Simulation summary

BiRhWO6 (#143)
functional: r2SCAN
mass density: 8.35 g/cm^3
energy relative to the most stable decomposition products: 54 meV atom⁻¹

SrZrSb (#129)
functional: r²SCAN+rVV10
mass density: 5.72 g/cm^3
energy relative to the most stable decomposition products: 87 meV atom⁻¹
cohesion energy: 4.45 eV per atom
total DOS at the Fermi energy: 0.33 per eV per atom

PdIn7V7O28(SO4) (#1)
functional: r²SCANh
mass density: 4.68 g/cm^3
energy relative to the most stable decomposition products: 32 meV atom⁻¹

Zn7PbGe8As16 (#1)
functional: HSE06
mass density: 5.38 g/cm^3
energy relative to the most stable decomposition products: 51 meV atom⁻¹

Fe7Rh6 (#148)
functional: r2SCAN
mass density: 9.71 g/cm^3
energy relative to the most stable decomposition products: -1 meV atom⁻¹
cohesion energy: 5.24 eV per atom
total DOS at the Fermi energy: 0.68 per eV per atom

PbO2 (#10)
functional: r2SCAN
mass density: 8.34 g/cm^3
energy relative to the most stable decomposition products: 64 meV atom⁻¹
cohesion energy: 3.73 eV per atom
total DOS at the Fermi energy: 0.07 per eV per atom
measured: PbO2 (P42/mnm): cohesive energy 970.7 kJ/mol (298 K); PbO2 (plattnerite, P42/mnm): density 9.375 g/cm³ (given as specific gravity)

YAsTe (#129)
functional: r2SCAN
mass density: 6.39 g/cm^3
energy relative to the most stable decomposition products: 50 meV atom⁻¹
cohesion energy: 4.40 eV per atom
total DOS at the Fermi energy: 0.33 per eV per atom

Zn3(BO3)2 (#2)
functional: r2SCAN
mass density: 4.19 g/cm^3
energy relative to the most stable decomposition products: 25 meV atom⁻¹
cohesion energy: 5.16 eV per atom

ZrTaN2 (P63/mmc), no spin
functional: r2SCAN
mass density: 11.09 g/cm^3
cohesion energy: 7.29 eV per atom
total DOS at the Fermi energy: 0.451 per eV per atom

Tl6Mo2O9 (#225)
functional: r2SCAN
mass density: 6.98 g/cm^3
energy relative to the most stable decomposition products: 85 meV atom⁻¹
cohesion energy: 4.31 eV per atom

Al4O3N2 (Cc)
functional: r2SCAN
mass density: 2.98 g/cm^3
cohesion energy: 6.05 eV per atom

BaMgPbAs2 (R-3m)
functional: rev-vdW-DF2
mass density: 5.85 g/cm^3
energy relative to the most stable decomposition products: -1 meV atom⁻¹